Computed values

According to GGA-PBEsol, PbSi₅ in #44 (remark: without LO-TO splitting) has a highest zone-center phonon frequency of 494 cm⁻¹.

According to rVV10, SnSeTe in P-3m1 (remark: without LO-TO splitting) has a highest zone-center phonon frequency of 155 cm⁻¹.

At the GGA-PBEsol level, PbCrF₆ in #148 (remark: without LO-TO splitting) shows a highest zone-center phonon frequency of 580 cm⁻¹.

According to r²SCAN, Rb₂CsRhF₆ in #225 (remark: without LO-TO splitting) has a highest zone-center phonon frequency of 555 cm⁻¹.

According to GGA-PBEsol, zirconium ditelluride (ZrTe₂) in #12 (remark: without LO-TO splitting) has a highest zone-center phonon frequency of 223 cm⁻¹.

At the GGA-PBEsol level, HfZr₃Pt₂N₂ in #156 (remark: without LO-TO splitting) shows a highest zone-center phonon frequency of 501 cm⁻¹.

At the r²SCAN level, Nb₃Ge₅As in #5 (remark: without LO-TO splitting) shows a highest zone-center phonon frequency of 261 cm⁻¹.

At the GGA-PBEsol level, SnGe₄Se₄Te in #160 (+1.5% biaxial strain in the (0001) plane, other dimensions held) (remark: without LO-TO splitting) shows a highest zone-center phonon frequency of 181 cm⁻¹.

According to HSE06, Nb2FePtSn2 in I-42d (+3% biaxial strain in the (100) plane, other dimensions held) (remark: without LO-TO splitting) has a highest zone-center phonon frequency of 250 cm⁻¹.

At the r²SCAN level, Ba5Se4Te in I4/m (on the lattice of Sr5Se4Te) (remark: without LO-TO splitting) shows a highest zone-center phonon frequency of 178 cm⁻¹.

According to MACE-MPA-0 (machine-learned potential), MnRh₂Al₃ in #123 (+3% biaxial strain in the (110) plane) (remark: without LO-TO splitting) has a highest zone-center phonon frequency of 322 cm⁻¹.

According to rVV10, Zn₃ScAlS₆ in #160 (remark: without LO-TO splitting) has a highest zone-center phonon frequency of 427 cm⁻¹.